Simulation summary

orthorhombic ordered Cu$_2$HgSi$_{0.5}$Ge$_{0.5}$S$_4$ (Amm2, #38) by MS1 (remark: doubtful: it includes the strain energy of another functional's geometry) => formation enthalpy -0.31 eV per atom
tetragonal Zr$_4$CN (I$\bar{4}$m2, #119) by r2SCAN meta-GGA => density 6.383 g/cc, mean distance to the closest neighbouring atom 2.269 Å, length of lattice vector a 4.578 Å, c-axis lattice parameter 9.704 Å, mean bond length between the Zr site and its 3 nearest neighbours 2.286 Å
orthorhombic ordered Ta$_{0.25}$Nb$_{0.75}$Ni$_2$Cu (Fmm2, #42), at 5 gigapascals by DFT (PBEsol) => V/N 12.0 Å^3/atom
tetragonal Sc$_4$Ru$_3$Pd (I4/mmm, #139) by r2SCAN meta-GGA (remark: doubtful) => energy relative to the P4/mmm ordering 0.143 meV atom⁻¹